{"compound": "monoclinic Ge4S2SeTe", "space_group": "Pm, #6", "system": "(001) biaxial strain, ε∥ = +3%, ε⊥ = 0", "method": "HSE06@PBE", "theoretical band-gap energy [eV]": 1.25}
{"compound": "PbSiGeC", "space_group": "R3m", "method": "PET-OMAD-S (machine-learned potential)", "volume per atom [Å³/atom]": 19.7}
{"compound": "rhombohedral ordered In0.5Ga0.5N", "space_group": "R3m, #160", "system": "+0.75% equibiaxial strain in (0001)", "method": "GFN1-xTB (tight binding)", "volume per atom [Å³/atom]": 15.1}
{"compound": "monoclinic Cd2Bi2S4IBr", "space_group": "Cm, #8", "system": "+3.6% equibiaxial strain in (001)", "method": "GLLB-SC", "me* [m₀]": 0.38}